Computed values

At the r2SCAN+rVV10 level, tetragonal Ir2HfSi2 [I4/mmm] (in the HfNi2Si2 lattice) shows a calculated band gap of 0.00 eV.
At the r2SCAN level, tetragonal InAg2BS4 [I-4] (+3% equibiaxial strain in (001), other strain components zero) shows a static dielectric constant of 11.2.
According to HSE06, monoclinic Ga3BN2As2 [Cm] has a volume of 14.6 Å³/atom.
At the r2SCAN level, rhombohedral Ga2InBAs4 [R3m] (remark: without LO-TO splitting) shows a highest zone-center phonon frequency of 630 cm-1.
According to HSE06, MgHgSe2 [Cm] has a volume of 27.8 Å³/atom.
According to r2SCAN, monoclinic GaAl2InAs2Sb2 [Pm] (under biaxial strain of -0.75% in the (010) plane) has a lattice constant a of 6.928 Å, a lattice constant b of 4.280 Å, a lattice constant c of 7.291 Å, a density of 4.853 g/cm³, a mean distance to the nearest neighbour of 2.530 Å and a shortest distance from As to its first shell of neighbours of 2.428 Å.
At the PET-OMat-S (machine-learned potential) level, tetragonal AlCdIr2 [P4/mmm] (remark: without LO-TO splitting) shows a highest zone-center phonon frequency of 334 cm-1.
At the rSCAN level, cubic BeTe (beryllium telluride) [F-43m] shows a formation energy of -0.48 eV/atom.
At the r2SCAN level, rhombohedral AgSr2O2Cl [R-3m] shows a volume of 22.3 Å³/atom.
According to r2SCAN, tetragonal ZnNi2Au [I-4m2] (in the AuCu2Zn lattice) has a mean distance to the nearest neighbour of 2.671 Å and a mean distance from the Ni site to its 12 nearest neighbours of 2.675 Å.
According to r2SCAN+SOC, SrZn2Pd3 [P6/mmm] has a volume of 18.2 Å³/atom.
At the HISS level, tetragonal ZnAgCuGeS4 [I-4] shows a volume of 20.0 Å³/atom.